Task: estimate the DFT (PBEsol) result for Zr2ZnGe (space group P4/mmm).
Answer: E_form -0.43 eV per atom

Q: What does r2SCAN meta-GGA give for ZrRu2Ge (space group P4/mmm)?
A: The E_form is -0.60 eV per atom.

Q: What does SevenNet-0 (machine-learned potential) give for trigonal Ga₂Al₂P₃N (space group P3m1, #156)?
A: The E_form is -0.43 eV per atom.

Task: estimate the DFT (PBEsol) result for tetragonal LaAg₃Si (space group I4mm, #107).
Answer: E_form -0.30 eV per atom

Q: What does SevenNet-l3i5+D3(BJ) (machine-learned potential) give for NaInSiO4 (space group I-4)?
A: The E_form is -2.13 eV per atom.

Task: estimate the PET-MAD-S 1.6 (machine-learned potential) result for trigonal ordered CdSe₀.₇₅Te₀.₂₅ (space group P3m1, #156).
Answer: E_form -0.70 eV per atom

Q: What does PET-OMat-S (machine-learned potential) give for hexagonal BaSbSi (space group P6̄m2, #187)?
A: The E_form is -0.36 eV per atom.

Q: What does DFT (PBEsol) give for rhombohedral CaAg₄Sb₂ (space group R3̄m, #166)?
A: The E_form is -0.29 eV per atom.

Q: What does r2SCAN meta-GGA give for Zr3N4 (space group Pnma)?
A: The E_form is -1.81 eV per atom.

Q: What does PET-OMat-S (machine-learned potential) give for hexagonal LaPtZn (space group P6̄m2, #187)?
A: The E_form is -0.88 eV per atom.

Task: estimate the PET-OMat-S (machine-learned potential) result for MnHgS2 (space group Pmc21) (remark: not the ground state).
Answer: E_form -0.34 eV per atom

Q: What does optB86b-vdW give for tetragonal Sr₂AlNbO₆ (space group P4/mmm, #123) (remark: doubtful: it includes the strain energy of another functional's geometry)?
A: The E_form is -3.24 eV per atom.